Calculated properties

* RbAsTe2 (R3m): DFT (PBEsol) E_f -0.39 eV/atom
* Mg2CuAlSe4 (I-42m): HSE06 hybrid DFT E_f -1.10 eV/atom
* Cd4Hg2S3Se3 (Cm, monoclinic): SCAN (remark: doubtful: it includes the strain energy of another functional's geometry) E_f -0.53 eV/atom
* ordered Ti2P0.5As0.5Bi (P2/m, monoclinic): BEEF-vdW E_f -0.53 eV/atom
* TaIr (P4/mmm, tetragonal): HSE06 hybrid DFT (remark: doubtful: it includes the strain energy of another functional's geometry) E_f -0.73 eV/atom
* SrLaIr (P3m1): DFT (PBEsol) E_f -0.32 eV/atom
* Pt3Ni2Au (P4/mmm, tetragonal): AM05 E_f -0.03 eV/atom
* Sn2SO2 (Cm, monoclinic): rVV10 E_f -1.16 eV/atom
* Mg3Y4Al (P4/mmm, tetragonal): MACE-MPA-0 (machine-learned potential) E_f -0.19 eV/atom
* Hf2Nb2CN3 (Pmmm): r2SCAN meta-GGA E_f -1.48 eV/atom
* Ti5MoC3N3 (P3m1, trigonal): PET-MAD-S 1.6 (machine-learned potential) E_f -1.34 eV/atom
* AgGaSTe (I2_12_12_1, orthorhombic): DFT-LDA (remark: doubtful: it includes the strain energy of another functional's geometry) E_f -0.36 eV/atom
* Sc2InYN4 (Cm): mBEEF (remark: doubtful: it includes the strain energy of another functional's geometry) E_f -1.44 eV/atom
* ZrTi2CuGa2 (I4/mmm, tetragonal): r2SCAN+D3(BJ)-ATM E_f -0.39 eV/atom
* In2GaPBi2 (P3m1): r2SCAN meta-GGA E_f -0.09 eV/atom
* BaAu2In (R-3m, rhombohedral): MS1 E_f -0.64 eV/atom
* Ba2AlBiO6 (Fm-3m, cubic): DFT-LDA E_f -2.66 eV/atom
* CdAl4Sb4S (R3m, rhombohedral): r2SCAN meta-GGA E_f -0.40 eV/atom
* NaIH6 (R-3m, rhombohedral): vdW-DF-C09 E_f 0.59 eV/atom
* Nb2PdSi2 (Immm): HSE06 hybrid DFT E_f -0.80 eV/atom
* Be3ZnSe3Te (Pm, monoclinic): r2SCAN+SOC E_f -0.72 eV/atom
* Pb4SnS3Se2 (I4mm, tetragonal): DFT-LDA E_f -0.55 eV/atom
* HfTi2Au2NiAl3 (Amm2): r2SCAN+rVV10 E_f -0.58 eV/atom
* InSn (P4/mmm, tetragonal): SevenNet-0 (machine-learned potential) E_f -0.01 eV/atom